Computed values

Formula	Symmetry	System	experiment	Theory	Remark	Result
YScH	#194	-	-	DFT (r2SCAN)	-	bulk modulus 56 GPa
RhBi3	#62	-	density = 11.34 g/cm³ (powder, 293 K, annealed at 250 C, immersion in CCl4)	r2SCAN+rVV10	-	density 11.25 g/cm³; energy above competing phases 41 meV/atom; cohesive energy 3.50 eV/atom; states at Fermi level 0.53 per eV per atom
ZrTiIr2Sb2	P-4m2	temperature: 300	-	Boltzmann equation in r2SCAN	-	mean lattice thermal conductivity in r2SCAN at 300 K 15.7 W/(m K); lattice thermal conductivity in its worst direction at 300 K by the Boltzmann equation in r2SCAN 14.05 W/(m K); ratio of the best direction's lattice thermal conductivity to the worst's at 300 K by the Boltzmann equation in r2SCAN 1.17; mean width of the phonons, as a share of their frequency, at 300 K by the Boltzmann equation in r2SCAN 0.40 %; share of the lattice thermal conductivity that is tunnelling between modes at 300 K by the Boltzmann equation in r2SCAN 0.00 %
(130)-oriented LaAcO2Te surface	#59	-	-	r2SCAN+rVV10	-	surface energy 0.8 J/m2
Ho3Zr2Al4	P63/mcm	-	-	DFT (r2SCAN)	-	density 6.43 g/cm³; energy above competing phases 117 meV/atom; states at Fermi level 0.53 per eV per atom
LiMgTi2TaC2O3	R3m	-	-	phonons alone in PBEsol, at 300 K	-	mean free path of electrons at 300 K 6.7 nm
BaZrSe3	P63	-	-	DFT (r2SCAN)	-	net magnetic moment 0.0 μB/atom
Sc15Os5C19	#2	-	-	r2SCAN+rVV10	-	bulk modulus 198 GPa
CuBe3CoO5	#160	-	-	r2SCAN+U	-	density 4.76 g/cm³; energy above competing phases 17 meV/atom
LuNbO4	#141	-	-	hybrid DFT (HSE06)	-	theoretical band gap 5.7 eV
Ca5V3O13	#176	-	-	Boltzmann equation in the hybrid HSE06	without scattering by spins	ratio of the best direction's lattice thermal conductivity to the worst's at 300 K by the Boltzmann equation in HSE06 1.18; lattice thermal conductivity in its worst direction at 300 K by the Boltzmann equation in HSE06 1.85 W/(m K); mean lattice thermal conductivity in HSE06 at 300 K 2 W/(m K)
NiPdO2	#47	temperature: 300	-	Boltzmann equation in r2SCAN+U	-	mean width of the phonons, as a share of their frequency, at 300 K by the Boltzmann equation in r2SCAN+U 0.44 %; share of the lattice thermal conductivity that is tunnelling between modes at 300 K by the Boltzmann equation in r2SCAN+U 0.09 %
CaIr2P2	#139	-	-	DFT (r2SCAN)	-	theoretical band gap 0.0 eV
L21 Fe2MnSi	-	-	-	DFT (r2SCAN)	-	bulk modulus 223 GPa
FeAl2(PO4)3	#161	-	-	r2SCAN+U	-	density 3.32 g/cm³
La3Cu3Sb4	#220	-	-	strained cells' levels (r2SCAN, without spin-orbit coupling)	-	electrons' deformation potential 1.5 eV